- SiO$_{2}$(101) (α-cristobalite, single SiOH: 4.9 nm⁻²), O atom (in C4H12NO3Si; bonded to H and O; donating an H bond to O) of the adsorbed product of the step O-SiH2(NEt2)* + O3 → O-SiH(NEt2)(OOOH)* (earlier: SiH2(NEt2)2 binds at O-H and loses NEt2 as HNEt2), surface coverage 0.61 nm⁻²: r²SCAN ΔSCF on r²SCAN+rVV10 geometries (remark: not checked against measurements; the product may have lower forms) initial-state part of the O 1s shift (relative to O bonded to O in gaseous O3) -0.64 eV
- hydroxylated bixbyite In$_{2}$O$_{3}$(111) surface with 3.4 bridging OH groups per nm², O atom (in CH3O3S; bonded to S, and to In of the surface; one of 3 alike) of the adsorbed product of the step OH* + MeSO3H → O3SMe* + H2O, surface coverage 0.56 nm⁻²: r²SCAN ΔSCF on r²SCAN+rVV10 geometries (remark: not checked against measurements; the product may have lower forms) initial-state part of the O 1s shift (relative to O bonded to S in gaseous MeSO3H) 0.04 eV
- hydroxylated α-Al2O3(0001), with 15.3 bridging OH per nm², O atom (in C4FeO4; bonded to C; 3.8 Å above the adsorbate-free surface's top heavy atom; one of 2 alike) of the adsorbed product of the step Fe(CO)5 → Fe(CO)4* + CO, coverage 0.73 per nm²: r²SCAN ΔSCF on r²SCAN+rVV10 geometries (remark: its lab check passed, but had no case like this; the product may have lower forms) initial-state part of the O 1s shift (relative to the substrate's own line) 3.10 eV
- hydroxyl-covered hexagonal La$_{2}$O$_{3}$(0001) bearing 10.0 OH groups per square nanometer, surface O atom (bonded to H and 2 La; 0.1 Å above the adsorbate-free surface's top heavy atom) beside the adsorbed product of the step O-Zr(NEtMe)3* + H2O → O-Zr(NEtMe)2(OH)* + HNEtMe (earlier: Zr(NEtMe)4 binds at O-H and loses NEtMe as HNEtMe), surface coverage 0.83 nm⁻²: r²SCAN ΔSCF on r²SCAN+rVV10 geometries (remark: its lab check passed, but had no case like this; one of several forms of this termination; the surface is metastable, as it has a lower form; the substrate's O line converged slowly; the product may have lower forms) initial-state part of the O 1s shift (relative to the substrate's own line) 0.91 eV
- hydroxylated monoclinic HfO2(-111), with 2.3 terminal OH and 2.3 bridging OH per nm², O atom (in C2CoNO3; bonded to N) of the adsorbed product of the step Co(CO)3(NO) → Co(CO)2(NO)* + CO, coverage 0.76 per nm²: r²SCAN ΔSCF on r²SCAN+rVV10 geometries (remark: its lab check passed, but had no case like this; the product may have lower forms) initial-state part of the O 1s shift (relative to the substrate's own line) 3.10 eV